Relaxed structures from a DFT study of SiMe2(NMe2)2 adsorbed on bare β-Si3N4(0001)

They can include metastable forms and reference structures, such as a clean host or a free molecule. Learned potentials proposed many of the starting structures, and made any amorphous part.

A slab (C6H36N62Si46), relaxed in r2SCAN+rVV10 with the first 60 atoms held:
150
Lattice="13.1581 0 0 -6.5791 11.3953 0 0 0 28" pbc="T T F"
H 10.907 0.976 5
H 6.859 1.361 5
H 1.971 1.461 5
H 4.328 4.775 5
H 0.28 5.159 5
H 8.55 5.26 5
H -2.251 8.573 5
H 6.859 8.957 5
H 1.971 9.058 5
H 4.546 1.866 5.36
H -0.657 2.727 5.36
H 9.268 3.005 5.359
H -2.033 5.664 5.36
H 5.922 6.525 5.36
H 2.689 6.803 5.359
H 4.546 9.463 5.36
H -0.657 10.323 5.36
H -3.89 10.602 5.359
N 8.772 0 6.197
Si 10.487 0.212 6.197
Si 7.731 1.379 6.197
Si 1.52 2.207 6.197
N -0.203 2.392 6.197
N 4.609 2.426 6.197
N 8.752 2.779 6.197
N 2.193 3.798 6.197
Si 3.908 4.011 6.197
Si 1.152 5.177 6.197
Si 8.099 6.006 6.197
N -1.97 6.225 6.197
N 6.376 6.191 6.197
N 2.173 6.577 6.197
N -4.386 7.597 6.197
Si -2.672 7.809 6.197
Si 7.731 8.975 6.197
Si 1.52 9.804 6.197
N -0.203 9.989 6.197
N 4.609 10.023 6.197
N -4.406 10.375 6.197
N 4.386 0 7.649
N 10.985 1.02 7.649
N 1.97 1.372 7.649
N 6.782 1.406 7.649
Si 5.059 1.591 7.649
Si -1.152 2.42 7.649
Si 9.251 3.586 7.649
N -2.193 3.799 7.649
N 4.406 4.818 7.649
N 0.203 5.205 7.649
N 8.549 5.171 7.649
Si -1.52 5.389 7.649
Si 5.427 6.218 7.649
Si 2.672 7.384 7.649
N 4.386 7.597 7.649
N -2.173 8.617 7.649
N 1.97 8.969 7.649
N 6.782 9.003 7.649
Si 5.059 9.188 7.649
Si -1.152 10.017 7.649
Si -3.908 11.183 7.649
Si 10.498 0.187 9.066
Si 7.751 1.4 9.065
Si 1.488 2.194 9.114
N -0.235 2.356 9.107
N 4.653 2.421 9.107
N 8.731 2.823 9.114
N 2.186 3.788 9.138
Si 3.904 3.987 9.056
Si 1.152 5.2 9.12
Si 8.064 6.006 9.07
N -1.936 6.219 9.107
N 6.346 6.167 9.113
N 2.152 6.615 9.111
N 8.771 7.596 9.125
Si -2.658 7.785 9.065
Si 7.747 9.002 9.067
Si 1.492 9.798 9.073
N -0.233 9.952 9.117
N 4.652 10.017 9.113
N -4.411 10.41 9.114
N 2.192 11.39 9.11
N 10.88 1.043 10.529
N 6.825 1.312 10.538
N 4.31 4.855 10.503
N 8.581 5.235 10.548
N -2.272 8.647 10.534
N 6.805 8.924 10.533
N 2.032 9.034 10.541
N 4.397 0.007 10.617
N 2.018 1.412 10.587
Si 5.095 1.593 10.621
Si -1.167 2.418 10.617
Si 9.242 3.611 10.635
N 10.949 3.804 10.596
N 0.213 5.136 10.59
Si -1.503 5.378 10.618
Si 5.392 6.215 10.625
Si 2.655 7.375 10.648
N 4.376 7.604 10.598
Si 5.069 9.176 10.631
Si -1.166 10.007 10.638
Si -3.899 11.206 10.627
Si 3.837 3.788 11.711
Si 7.965 1.46 11.78
Si 7.882 6.15 11.786
Si -2.752 7.594 11.761
Si -5.226 9.054 11.777
Si 1.339 9.941 11.784
Si 3.881 11.378 11.775
Si 1.364 2.181 11.992
N -0.252 2.31 11.989
N 4.714 2.474 11.994
N 8.755 2.827 12.05
Si 1.205 5.278 12.007
N -1.985 6.218 12.004
N 6.304 6.176 12.047
N 2.128 6.619 12.028
N 4.672 10.011 12.045
N -4.388 10.394 12.036
N -0.243 9.958 12.051
N 2.197 3.783 12.23
N 8.74 7.594 12.263
N 2.2 11.388 12.257
H -1.014 3.583 13.513
H 3.856 1.581 13.649
N 1.735 1.82 13.796
N 0.566 4.982 13.791
H -1.532 5.251 13.789
H 0.576 0.068 13.903
H 2.941 0.099 13.937
H 3.668 5.33 14.007
C -0.824 4.486 14.091
H 0.028 6.988 14.147
C 3.021 1.153 14.199
H -0.311 1.542 14.318
C 0.636 1.023 14.423
Si 1.847 3.681 14.358
H 4.335 3.729 14.372
H 1.732 6.644 14.462
C 3.54 4.436 14.63
C 0.722 6.258 14.565
H -0.895 4.298 15.161
H 3.151 1.266 15.278
H 0.875 0.855 15.472
H 0.469 6.074 15.609
H 3.698 4.73 15.669
C 1.279 3.403 16.143
H 0.302 2.953 16.298
H 2.018 2.759 16.63
H 1.306 4.352 16.682

A slab (C6H36N62Si46), relaxed in r2SCAN+rVV10 with the first 60 atoms held:
150
Lattice="13.1581 0 0 -6.5791 11.3953 0 0 0 28" pbc="T T F"
H 10.907 0.976 5
H 6.859 1.361 5
H 1.971 1.461 5
H 4.328 4.775 5
H 0.28 5.159 5
H 8.55 5.26 5
H -2.251 8.573 5
H 6.859 8.957 5
H 1.971 9.058 5
H 4.546 1.866 5.36
H -0.657 2.727 5.36
H 9.268 3.005 5.359
H -2.033 5.664 5.36
H 5.922 6.525 5.36
H 2.689 6.803 5.359
H 4.546 9.463 5.36
H -0.657 10.323 5.36
H -3.89 10.602 5.359
N 8.772 0 6.197
Si 10.487 0.212 6.197
Si 7.731 1.379 6.197
Si 1.52 2.207 6.197
N -0.203 2.392 6.197
N 4.609 2.426 6.197
N 8.752 2.779 6.197
N 2.193 3.798 6.197
Si 3.908 4.011 6.197
Si 1.152 5.177 6.197
Si 8.099 6.006 6.197
N -1.97 6.225 6.197
N 6.376 6.191 6.197
N 2.173 6.577 6.197
N -4.386 7.597 6.197
Si -2.672 7.809 6.197
Si 7.731 8.975 6.197
Si 1.52 9.804 6.197
N -0.203 9.989 6.197
N 4.609 10.023 6.197
N -4.406 10.375 6.197
N 4.386 0 7.649
N 10.985 1.02 7.649
N 1.97 1.372 7.649
N 6.782 1.406 7.649
Si 5.059 1.591 7.649
Si -1.152 2.42 7.649
Si 9.251 3.586 7.649
N -2.193 3.799 7.649
N 4.406 4.818 7.649
N 0.203 5.205 7.649
N 8.549 5.171 7.649
Si -1.52 5.389 7.649
Si 5.427 6.218 7.649
Si 2.672 7.384 7.649
N 4.386 7.597 7.649
N -2.173 8.617 7.649
N 1.97 8.969 7.649
N 6.782 9.003 7.649
Si 5.059 9.188 7.649
Si -1.152 10.017 7.649
Si -3.908 11.183 7.649
N 8.762 0.004 9.099
Si 10.485 0.191 9.061
Si 7.719 1.399 9.129
Si 1.482 2.212 9.07
N -0.245 2.384 9.122
N 4.652 2.428 9.095
N 2.198 3.797 9.123
Si 3.929 3.998 9.071
Si 1.169 5.196 9.065
Si 8.073 5.989 9.123
N -1.943 6.205 9.104
N 6.354 6.151 9.109
N 2.163 6.605 9.103
N 8.777 7.584 9.116
Si -2.665 7.783 9.056
Si 7.754 8.991 9.064
Si 1.495 9.812 9.053
N -0.225 9.971 9.099
N 4.656 10.027 9.111
N -4.424 10.419 9.109
N 8.716 2.825 9.17
N 10.883 1.053 10.53
N 1.994 1.444 10.54
N 4.318 4.876 10.529
N 0.214 5.099 10.521
N -2.27 8.677 10.488
N 6.83 8.927 10.527
N 2.045 9.011 10.493
N 4.375 0.005 10.594
N 6.787 1.326 10.604
Si 5.057 1.586 10.597
Si -1.189 2.411 10.648
N 8.595 5.239 10.626
Si -1.516 5.386 10.62
Si 5.45 6.24 10.642
Si 2.693 7.398 10.608
N 4.397 7.609 10.581
Si 5.106 9.178 10.628
Si -1.165 10.02 10.606
Si -3.923 11.215 10.633
Si 9.177 3.613 10.697
N 10.909 3.792 10.708
Si 3.804 3.832 11.745
Si -2.7 7.635 11.733
Si 1.368 9.918 11.732
Si 3.891 11.332 11.728
Si 1.311 2.364 11.787
Si 1.33 5.289 11.779
Si -5.186 9.074 11.768
N 4.522 2.427 11.941
Si 7.994 6.075 12.035
N 6.375 6.211 12.016
N -1.819 6.321 11.964
N 2.171 6.63 12.018
N -0.214 9.919 11.99
N 4.72 10.001 12.042
N -4.424 10.458 12.045
Si 7.659 1.293 12.109
N -0.268 2.368 12.06
N 2.242 11.352 12.097
N 8.448 2.856 12.19
N -4.342 7.652 12.234
N 2.142 3.827 12.258
H 4.881 1.182 13.427
H -2.636 4.6 13.459
H 5.727 4.719 13.637
N 6.984 0.999 13.704
N 8.507 5.293 13.672
Si 7.88 3.507 13.751
H -2.789 6.259 14.024
H -1.148 11.019 14.042
C 5.593 0.704 14.086
H 5.442 3.02 14.065
C 9.943 5.267 14.091
C 6.102 3.863 14.202
H 6.802 6.365 14.406
H 1.049 10.476 14.363
H 8.859 0.348 14.533
C 7.795 0.143 14.587
C 7.826 6.16 14.7
H 8.38 7.095 14.769
H 5.429 1.047 15.113
H 9.988 4.944 15.127
H 9.744 2.516 15.15
C 8.74 2.913 15.306
H 6.099 4.123 15.265
H 7.462 0.301 15.616
H 7.853 5.659 15.666
H 8.134 2.15 15.783
H 8.816 3.727 16.028

A slab (C6H36N62Si46), relaxed in r2SCAN+rVV10 with the first 60 atoms held:
150
Lattice="13.1581 0 0 -6.5791 11.3953 0 0 0 28" pbc="T T F"
H 10.907 0.976 5
H 6.859 1.361 5
H 1.971 1.461 5
H 4.328 4.775 5
H 0.28 5.159 5
H 8.55 5.26 5
H -2.251 8.573 5
H 6.859 8.957 5
H 1.971 9.058 5
H 4.546 1.866 5.36
H -0.657 2.727 5.36
H 9.268 3.005 5.359
H -2.033 5.664 5.36
H 5.922 6.525 5.36
H 2.689 6.803 5.359
H 4.546 9.463 5.36
H -0.657 10.323 5.36
H -3.89 10.602 5.359
N 8.772 0 6.197
Si 10.487 0.212 6.197
Si 7.731 1.379 6.197
Si 1.52 2.207 6.197
N -0.203 2.392 6.197
N 4.609 2.426 6.197
N 8.752 2.779 6.197
N 2.193 3.798 6.197
Si 3.908 4.011 6.197
Si 1.152 5.177 6.197
Si 8.099 6.006 6.197
N -1.97 6.225 6.197
N 6.376 6.191 6.197
N 2.173 6.577 6.197
N -4.386 7.597 6.197
Si -2.672 7.809 6.197
Si 7.731 8.975 6.197
Si 1.52 9.804 6.197
N -0.203 9.989 6.197
N 4.609 10.023 6.197
N -4.406 10.375 6.197
N 4.386 0 7.649
N 10.985 1.02 7.649
N 1.97 1.372 7.649
N 6.782 1.406 7.649
Si 5.059 1.591 7.649
Si -1.152 2.42 7.649
Si 9.251 3.586 7.649
N -2.193 3.799 7.649
N 4.406 4.818 7.649
N 0.203 5.205 7.649
N 8.549 5.171 7.649
Si -1.52 5.389 7.649
Si 5.427 6.218 7.649
Si 2.672 7.384 7.649
N 4.386 7.597 7.649
N -2.173 8.617 7.649
N 1.97 8.969 7.649
N 6.782 9.003 7.649
Si 5.059 9.188 7.649
Si -1.152 10.017 7.649
Si -3.908 11.183 7.649
N 8.775 0.014 9.106
Si 10.498 0.207 9.072
Si 7.718 1.4 9.111
Si 1.488 2.224 9.067
N -0.245 2.4 9.115
N 4.637 2.417 9.071
N 2.202 3.815 9.138
Si 3.942 3.991 9.125
Si 1.165 5.203 9.083
Si 8.082 6.011 9.102
N -1.94 6.187 9.127
N 6.368 6.191 9.092
N 2.167 6.617 9.113
N -4.373 7.595 9.124
Si -2.647 7.771 9.062
Si 7.753 9 9.06
Si 1.504 9.82 9.051
N -0.211 9.952 9.092
N 4.658 10.035 9.11
N -4.429 10.412 9.1
N 8.707 2.836 9.175
N 6.754 1.295 10.544
N 2.003 1.432 10.502
Si 5.002 1.532 10.547
Si 5.396 6.239 10.54
N -2.22 8.63 10.505
N 2.041 9.041 10.509
N 6.83 8.966 10.536
N -2.207 11.335 10.501
N 10.902 1.065 10.554
N 4.454 4.8 10.587
N 0.244 5.131 10.568
N 8.526 5.252 10.622
Si 2.669 7.416 10.623
N 4.391 7.623 10.585
Si 5.098 9.203 10.621
Si -1.155 10.004 10.591
Si -3.915 11.23 10.607
Si -1.142 2.43 10.667
Si 9.146 3.627 10.708
N 10.894 3.787 10.74
Si -1.491 5.371 10.665
Si -5.151 9.122 11.742
Si 1.357 9.957 11.738
Si 3.855 11.356 11.741
Si 1.47 2.43 11.778
Si 1.45 5.246 11.8
Si -2.672 7.631 11.766
N 4.412 2.254 11.874
N 6.414 6.384 11.925
Si 7.608 1.36 12.025
N -0.134 2.438 12.011
Si 8.071 6.113 12.027
N -1.914 6.251 12.034
N 2.175 6.663 12.032
N -0.226 9.982 12.007
N 4.658 10 12.039
N -4.372 10.482 12.046
N 8.778 0.015 12.138
Si 4.177 3.851 12.06
N 8.283 2.945 12.167
N -4.33 7.688 12.23
N 2.311 3.849 12.296
H 5.946 6.93 12.638
H 10.174 4.271 13.243
H 4.813 1.16 13.431
C 5.354 4.203 13.501
Si 7.192 3.536 13.59
N 8.306 5.266 13.614
N 6.898 1.413 13.673
H 5.354 5.201 13.943
C 9.693 4.862 14.014
C 5.599 0.839 14.11
H -0.907 11.147 14.107
H -2.857 5.746 14.181
H 4.903 3.553 14.269
H 8.892 1.285 14.474
H 8.356 7.214 14.484
H 1.398 11.161 14.476
C 7.907 0.843 14.62
H 6.788 6.387 14.644
C 7.867 6.256 14.655
H 9.624 4.288 14.936
H 5.398 1.19 15.126
C 7.314 3.458 15.496
H 7.578 1.028 15.637
H 8.168 5.895 15.633
H 6.578 2.731 15.835
H 6.985 4.407 15.91
H 8.264 3.2 15.959
